compound	system	theory	remark	d(O–O) [Å]	highest harmonic LVM wavenumber of the defect in a rigid host [cm-1]	average Bader charge of those O atoms [e]
interstitial O in amorphous InGaZnO4	charge 0, as a peroxide ion, with O bonded to Zn at 1.95 Å, Zn at 2.06 Å, and O bonded to Ga at 1.90 Å, In at 2.32 Å	r²SCAN	a learned potential made the glass	1.483	876	-0.70